calcium iridium silicide CaIr₂Si₂ (space group #129) by r2SCAN meta-GGA => formation energy -0.97 eV/atom
lithium beryllium gallium sulfide LiBe₂GaS₄ (space group #82) by HSE06 hybrid DFT => formation energy -1.14 eV/atom
Ca-Sc-Pt compound Ca₂Sc₈Pt₉ (space group #123) by r2SCAN meta-GGA => formation energy -1.21 eV/atom
barium zirconium titanium sulfide Ba₂ZrTiS₆ (space group #14) by r2SCAN+rVV10 => formation energy -2.05 eV/atom
cesium rhodium gallium germanide CsRh₄Ga₂Ge₂ (space group #139) by r2SCAN+rVV10 => formation energy -0.53 eV/atom
WAs₆O₁₂ (space group #148) by r2SCAN meta-GGA => formation energy -1.38 eV/atom
Cu2Cd4ZnInS8 (space group P-42m) by r2SCAN meta-GGA => formation energy -0.68 eV/atom
potassium copper oxide KCu₃O₄ (space group #123) by r2SCAN meta-GGA => formation energy -0.93 eV/atom